Simulation summary

* hexagonal PbZnCs2 (space group P63/mmc): DFT-HSE06 volume 59.2 Å³/atom